Computed values

Cs3CuCd2Cl9 (space group P-3m1)
functional: r²SCAN+rVV10
copper site moment: 0.56 Bohr magnetons

ZrTiBi (space group Cmcm)
functional: r²SCAN
zirconium site moment: 0.12 Bohr magnetons
titanium site moment: 0.65 Bohr magnetons